Task: estimate the HISS result for Fe2Co3Pd3 (P3m1).
Answer: DOS near EF (about ±0.4 eV) 0.289 states/eV per atom, spin polarization near EF -31.37 % and maximum spin magnetic moment on a single atom 3.486 μ_B